First-principles data

compound; symmetry; case; functional; bulk modulus B_0 [GPa]; experimental value
Ga3BAs3Sb; Cm; -; PET-OMat-S+D3(BJ) (machine-learned potential); 70; -
CeCuGeH; P-3m1; -; SevenNet-l3i5+D3(BJ) (machine-learned potential); 108; -
SnGe4Si; P3m1; -; DFT (PBE); 57; -
ordered In0.5Ga0.5S; P63mc; -; PBE+D3(BJ); 33; -
HfNiGe; F-43m; -; DFT (r2SCAN); 159; -
intermetallic RhAgCd4; I4/mmm; -; MACE-MPA-0 (machine-learned potential); 62; -
Sn2ZrSiGe4; Cm; Cm order with 0% unlike pairs; PET-OMAD-S (machine-learned potential); 59; -
MgTl2As2; R-3m; -; PET-MAD-S 1.6 (machine-learned potential); 45; -
GaSb (gallium antimonide); -; -; DFT (PBEsol); 52; bulk modulus 56 GPa (polycrystal, 298 K)
rutile titania; P42/mnm; -; PET-OMat-S (machine-learned potential); 210; bulk modulus 217.1 GPa (rutile, isotropic polycrystalline average)
Ag2CuAl; P4/mmm; -; EAM (force field); 123; -
SnS (tin(II) sulfide); Fm-3m; at the lattice parameters of PbS; DFT (r2SCAN); 41; unstrained SnS (alpha): bulk modulus 36.6 GPa